Computed values

When aqueous F⁻-induced Si–Si bond cleavage in SiH3–SiH3, a cluster model for silicon (associative attack at 1 molar etchant, with 2 more water molecules included explicitly) is calculated with LC-ωPBE-D3(BJ)/SMD//B3LYP-D4 (remark: this method missed its lab check; rough, as its top isn't a saddle), the Gibbs free energy of activation ΔG‡ at 25 °C for the greatest climb from the reactants or any previously reached minimum is 97.7 kJ/mol and the log₁₀(k_TST/s⁻¹) per bond (25 °C, [etchant] = 1 M) is -4.3.